Simulation summary

* the reaction Mo(acac)2* + O* → Mo(acac)* + CH3C(O)2CHC(CH3)O* on Mo(110), acac: acetylacetonate: optB88-vdW//rev-vdW-DF2 (remark: the same calculation in rev-vdW-DF2 missed its lab check; the saddle has no imaginary mode on a rigid slab; the saddle is only one stage's, and another may be higher; DFT didn't follow the whole path) E_TS − E_IS, with the reactants adsorbed separately as the initial state 2.77 eV
* step from cyclo[C(C(CH2)2)CCHC(CH3)CHCH]* and O* (initial state) to cyclo[C(C(CH)(CH2))CCHC(CH3)CHCH]* and OH* (final state) on the Ru(10-15) facet: optB88-vdW//rev-vdW-DF2 (remark: the same calculation in rev-vdW-DF2 missed its lab check) E_TS − E_IS, with the reactants adsorbed separately as the initial state 1.43 eV
* reaction hfac* + HI* → Hhfac* + I* on Rh(111), Hhfac: hexafluoroacetylacetone (enol), hfac: hexafluoroacetylacetonate: optB88-vdW//rev-vdW-DF2 (remark: the same calculation in rev-vdW-DF2 missed its lab check; a lower minimum lies just before the saddle; the top lies below the separated reactants or products) E_TS − E_IS, with the reactants adsorbed separately as the initial state -0.10 eV